Calculated properties

We ran DFT (r2SCAN) on the (110) surface of CsBe4(BO3)3 (Pnma) and found that its surface formation energy is 0.96 J/m2.
When the (111) face of cubic CeNiPb (F-43m) (no spin) is calculated with DFT (r2SCAN) (remark: may be polar), the surface formation energy is 1.37 J/m2.
We ran DFT (r2SCAN) on the (20-21) surface of TcRu3 (P63/mmc) and found that its surface formation energy is 3.19 J/m2.
We ran r²SCAN+rVV10 on the (0001) face of hexagonal CaIn2 (P6_3/mmc) and found that its surface formation energy is 0.94 J/m2.
When the (021) face of monoclinic AgAsSe3F6 (C2/m) is calculated with r²SCAN+rVV10, the surface formation energy is 0.27 J/m2.
When the (01-12) surface of SnTe2 (P-3m1) is calculated with vdW-DF3-opt2, the surface formation energy is 0.34 J/m2.
We ran DFT (r2SCAN) on the (1-10) face of triclinic Y15Ag16GaSe32 (P1) (remark: perhaps lowered by a distortion) and found that its surface formation energy is 0.52 J/m2.
We ran r²SCAN+rVV10 on the (100) surface of MgZn2Te2S (Imm2) and found that its surface formation energy is 0.40 J/m2.
We ran DFT (r2SCAN) on the (100) surface of Cu2CdSiTe2Se2 (C2) and found that its surface formation energy is 0.28 J/m2.
We ran DFT (r2SCAN) on the (102) face of orthorhombic CuGaTeS (I2_12_12_1) and found that its surface formation energy is 0.38 J/m2.
When the (010) face of orthorhombic CsYHgTe3 (Cmcm) is calculated with r²SCAN+rVV10, the surface formation energy is 0.29 J/m2.
When the (110) surface of HgB4O7 (Pmn21) is calculated with DFT (r2SCAN), the surface formation energy is 0.85 J/m2.
When the (102) surface of Cu3Al (Pmmn) is calculated with DFT (r2SCAN), the surface formation energy is 1.62 J/m2.
When the (11-3) face of monoclinic LaPd3Sb2 (C2/m) is calculated with DFT (r2SCAN), the surface formation energy is 0.87 J/m2.
We ran DFT (r2SCAN) on the (11-1) face of monoclinic Ti12Sn3O30(NO2) (C2) and found that its surface formation energy is 1.02 J/m2.
When the (100) face of cubic Ga15PN16 (Im-3m) is calculated with DFT (r2SCAN), the surface formation energy is 0.75 J/m2.